{"compound": "Hf4N5(001) surface", "space_group": "I4/m, #87", "method": "r²SCAN", "adsorption energy of whole H2 in r2SCAN [eV]": -0.12}
{"compound": "BaGeTeO6(0001) surface", "space_group": "P-6c2, #188", "method": "r²SCAN", "adsorption energy of whole H2 in r2SCAN [eV]": -0.15}
{"compound": "zirconium(IV) oxide(101) surface", "space_group": "P4_2/nmc, #137", "method": "r²SCAN", "adsorption energy of whole H2 in r2SCAN [eV]": -0.09}
{"compound": "Zn2HgMgSe4(102) surface", "space_group": "I-42m, #121", "method": "r²SCAN", "adsorption energy of whole H2 in r2SCAN [eV]": -0.12}
{"compound": "Th2(CN2)N2", "space_group": "P-3m1", "system": "(01-11) surface", "method": "r²SCAN", "adsorption energy of whole H2 in r2SCAN [eV]": -0.10}
{"compound": "Mo2V3O12(100) surface", "space_group": "Pbcn, #60", "method": "r²SCAN", "adsorption energy of whole H2 in r2SCAN [eV]": -0.07}
{"compound": "Ga5AuCa2(113) surface", "space_group": "Amm2, #38", "method": "r²SCAN", "adsorption energy of whole H2 in r2SCAN [eV]": -0.11}
{"compound": "ZrTi2O", "space_group": "Cmmm", "system": "(021) surface", "method": "r²SCAN", "adsorption energy of whole H2 in r2SCAN [eV]": -0.45}
{"compound": "La3AgSnS7", "space_group": "P63", "system": "(10-10) surface", "method": "r²SCAN", "adsorption energy of whole H2 in r2SCAN [eV]": -0.15}
{"compound": "GaMg2AgS4(210) surface", "space_group": "Pmn2_1, #31", "method": "r²SCAN", "adsorption energy of whole H2 in r2SCAN [eV]": -0.18}
{"compound": "V3SrO6(110) surface", "space_group": "Immm, #71", "method": "r²SCAN", "adsorption energy of whole H2 in r2SCAN [eV]": -0.11}
{"compound": "Ti3Ba3O8(001) surface", "space_group": "P4/mmm, #123", "method": "r²SCAN", "adsorption energy of whole H2 in r2SCAN [eV]": -0.14}
{"compound": "Nd4O4Se3", "space_group": "Amm2", "system": "(010) surface", "method": "r²SCAN", "adsorption energy of whole H2 in r2SCAN [eV]": -0.14}
{"compound": "Sc5GeSe5(010) surface", "space_group": "C2/m, #12", "method": "r²SCAN", "adsorption energy of whole H2 in r2SCAN [eV]": -0.20}
{"compound": "CdNiAlO4", "space_group": "C2/c", "system": "(11-2) surface", "method": "r²SCAN", "adsorption energy of whole H2 in r2SCAN [eV]": -0.14}
{"compound": "Cd4ZrMg3(112) surface", "space_group": "P4/mmm, #123", "method": "r²SCAN", "adsorption energy of whole H2 in r2SCAN [eV]": -0.56}